Calculated properties

Task: estimate the transition-state theory on r2SCAN+rVV10 (no better than guessing on published processes) result for the initial uptake of MoO2Cl2 after the inhibitor (dimethylamino)trimethylsilane (100 Pa; a full layer wherever it stays) on clean Ru(0001) surface versus an a-HfO2 surface with 6.7 OH groups per nm² (under 10 Pa of precursor) (remark: this method missed its lab check on sticking probabilities; first steps on ideal surfaces, not a film's selectivity; one patch of a glass that a learned potential made; this approach missed its lab check on selectivity; uptake on Ru(0001) is rough).
Answer: log10 of the relative uptake rate on Ru(0001) versus HfO2 at 250 °C 2.0